Calculated properties

crystal; symmetry; theory; net moment [μB per atom]
monoclinic Hf3ZrO; C2/m; DFT-r2SCAN; 0.00